Computed values

[LDA] Cl2O2Os [No. 139]: near-Fermi-level density of states (DOS, window half-width ≈ 0.2 eV) = 0.890 states/eV per atom, largest on-site spin moment = 0.001 μB
[GGA-PBEsol] Sc2RuPd [P4/mmm], (110) surface, 9.1 Å film: near-Fermi-level density of states (DOS, window half-width ≈ 0.2 eV) = 0.647 states/eV per atom
[GGA-PBEsol] CaRh2Ge2 [I4/mmm], (100) surface, 8.2 Å film: near-Fermi-level density of states (DOS, window half-width ≈ 0.2 eV) = 0.424 states/eV per atom
[r²SCAN] PS2Sc4Si, thin (100)-oriented layer, thickness: approx. 10 Å (remark: doubtful): near-Fermi-level density of states (DOS, window half-width ≈ 0.2 eV) = 0.257 states/eV per atom
[r²SCAN] Mg3Pd, thin (11-20)-oriented layer, ~12 Å thick, outermost Mg replaced by Cd: near-Fermi-level density of states (DOS, window half-width ≈ 0.2 eV) = 0.457 states/eV per atom
[SOGGA] Ta2Mo5 [I4/mmm]: near-Fermi-level density of states (DOS, window half-width ≈ 0.2 eV) = 0.502 states/eV per atom
[AM05] CuGa2Te4, thin (101)-oriented layer, slab thickness of about 10 Å, indexed in the ordered cell, Te atoms nearest the surface replaced with S: near-Fermi-level density of states (DOS, window half-width ≈ 0.2 eV) = 0.587 states/eV per atom
[r²SCAN+D3(BJ)] SeSiY2(10-10) surface [No. 166], 3.5 Å thick: near-Fermi-level density of states (DOS, window half-width ≈ 0.2 eV) = 0.565 states/eV per atom